{"compound": "Ni7Al", "space_group": "I4/mmm", "system": "(100) surface, 8.7 Å film", "method": "GAM", "magnetization M [μB per atom]": 0.43}
{"compound": "CuRhSr2O6", "system": "(100) slab, about 10 Å thick, with C for the outermost O", "method": "PBEsol", "remark": "doubtful", "magnetization M [μB per atom]": 0.09}
{"compound": "Ni4Pt5", "space_group": "C2/m, #12", "system": "(100) surface plane, 8.0 Å film", "method": "PBEsol", "magnetization M [μB per atom]": 0.53}
{"compound": "Ca2CuFeO3S", "space_group": "P4/nmm", "system": "(100) surface, 9.4 Å film", "method": "PBEsol", "magnetization M [μB per atom]": 0.51}
{"compound": "MnCa2O3", "space_group": "Immm, #71", "method": "HSE06", "magnetization M [μB per atom]": 0.83}
{"compound": "AlGa2Fe6", "space_group": "C2/m, #12", "system": "(100) surface plane, 7.9 Å film", "method": "r2SCAN", "remark": "doubtful: the cells may differ in a second way, such as a distortion that only some of them made, so their differences needn't come from the stated change", "magnetization M [μB per atom]": 1.73}
{"compound": "MnBa2O4", "space_group": "I4/mmm, #139", "method": "r2SCAN+rVV10", "remark": "not the ground state", "magnetization M [μB per atom]": 0.43}
{"compound": "CuCoTi2", "space_group": "P4mm, #99", "system": "(110) surface plane, 8.6 Å film", "method": "PBEsol", "magnetization M [μB per atom]": 0.00}
{"compound": "Sc2MnRh3", "space_group": "Cmmm", "system": "(010) surface, 6.6 Å film", "method": "HSEsol", "magnetization M [μB per atom]": 0.80}
{"compound": "Hf2TiCrN4", "space_group": "I-4m2", "system": "(100) surface, 8.8 Å film", "method": "HSE06", "magnetization M [μB per atom]": 0.43}
{"compound": "NiPd3Au2Zn2", "space_group": "Fmmm", "method": "PBEsol", "magnetization M [μB per atom]": 0.06}
{"compound": "Sn3Ga4Co6Ge", "space_group": "C2, #5", "method": "r2SCAN", "magnetization M [μB per atom]": 0.23}